With ωB97X-D3(BJ), we obtain for the transition state of the gas-phase reaction Si(CH3)2(N(CH3)2)2 + SiH3NHSiH3 → Si(CH3)2(N(CH3)2)(N(SiH3)2) + HN(CH3)2 (singlet path; second reactant: a molecular model of an imide bridge; surface modeled: silicon nitride) an imaginary frequency ν‡ (absolute value) of 138 cm⁻¹ and a Hirshfeld fragment charge (first reactant) of 0.37 e. Calculations on the transition state of the gas-phase ligand exchange Rh(acac)(cod) + Zn(C2H5)2 → Rh(C2H5)(cod) + Zn(C2H5)(acac) (singlet path; acac: acetylacetonate, cod: 1,5-cyclooctadiene) with ωB97X-D3(BJ) yield an imaginary frequency ν‡ (absolute value) of 53 cm⁻¹ and a Hirshfeld fragment charge (first reactant) of 0.05 e. With ωB97X-D3(BJ), we obtain for the transition state of the gas-phase oxidative addition RhCp(CO) + CH4 → RhH(CH3)Cp(CO) (singlet path, step 2 of 2) an imaginary frequency ν‡ (absolute value) of 844 cm⁻¹ and a Hirshfeld fragment charge (first reactant) of 0.05 e. With ωB97X-D3(BJ), we obtain for the TS of the protolysis IrF6(g) + HI(g) → IrF5I(g) + HF(g) (quartet path, step 2 of 2) an imaginary frequency ν‡ (absolute value) of 124 cm⁻¹, a Hirshfeld fragment charge (first reactant) of -0.26 e and a total spin population on the atoms of the first reactant of 2.06. With ωB97X-D3(BJ), we obtain for the transition state of the gas-phase abstraction Pt(MeCp)(CH3)3 + NH2 → Pt(cyclo[C(CH2)CHCHCHCH])(CH3)3 + NH3 (doublet path) an imaginary frequency ν‡ (absolute value) of 1784 cm⁻¹, a Hirshfeld fragment charge (first reactant) of 0.06 e and a total spin population on the atoms of the first reactant of 0.44. With ωB97X-D3(BJ), we obtain for the transition state of the gas-phase reaction Si(CH3)3(OCH3) + cyclo[NHSiH2NHSiH2] → Si(CH3)3(cyclo[NSiH2NHSiH2]) + CH3OH (singlet path; second reactant: a molecular model of a silazane ring of two Si; surface modeled: silicon nitride) an imaginary frequency ν‡ (absolute value) of 611 cm⁻¹ and a Hirshfeld fragment charge (first reactant) of -0.17 e. Calculations on the transition state for the gas-phase ligand-exchange reaction TiCl4 + Al(C2H5)3 → Ti(C2H5)Cl3 + Al(C2H5)2Cl (singlet pathway, elementary step 2 of 2) with ωB97X-D3(BJ) yield an imaginary frequency ν‡ (absolute value) of 56 cm⁻¹ and a Hirshfeld fragment charge (first reactant) of -0.19 e. With ωB97X-D3(BJ), we obtain for the transition state of the gas-phase reaction HfCpCl3 + SiF(OSiH3)3 → HfCpCl2F + SiCl(OSiH3)3 (singlet path; second reactant: a molecular model of a fluoride; surface modeled: silica) (remark: another of the model's groups binds in the highest saddle, which may lie too low) an imaginary frequency ν‡ (absolute value) of 84 cm⁻¹, a r_Hf–O (extra reactant–reactant bond) of 2.31 Å, a Mayer bond order of the extra hafnium–oxygen bond connecting the two reactant fragments of 0.29 and a Hirshfeld fragment charge (first reactant) of 0.05 e.